Calculated properties

According to r2SCAN meta-GGA, Ta3Fe8Al (space group P3m1) has an average Bader volume of Ta of 15.2 Å3, an average Bader volume of Fe of 12.8 Å3 and an average Bader volume of Al of 10.1 Å3.
At the r2SCAN meta-GGA level, Ni<sub>9</sub>V<sub>2</sub>Sc (space group P4/mmm) shows a partial DOS of Sc 3d states at E<sub>F</sub> per eV and Sc atom of 0.12, a partial DOS of V 3d states at E<sub>F</sub> per eV and V atom of 2.31 and a partial DOS of Ni 3d states at E<sub>F</sub> per eV and Ni atom of 0.42.
At the r2SCAN meta-GGA level, Al<sub>2</sub>GaSc<sub>2</sub> (space group P4/mbm) shows a magnitude of the Ga quadrupole coupling constant of 2.09 MHz, a max. NQR freq. (Ga) of 1.05 MHz, a principal component of the electric field gradient at the aluminum site of -2.51 ×10²¹ V/m², a η<sub>Q</sub>(Al) of 0.85, a magnitude of the Al quadrupole coupling constant of 8.91 MHz and a max. NQR freq. (Al) of 2.41 MHz.
According to r2SCAN meta-GGA, PtSe (space group P4<sub>2</sub>/m) has a C<sub>11</sub> of 191 GPa, a C<sub>12</sub> of 101 GPa, a C<sub>13</sub> of 96.7 GPa, a C<sub>33</sub> of 218 GPa, a C<sub>44</sub> of 31.6 GPa and a C<sub>66</sub> of 46.8 GPa.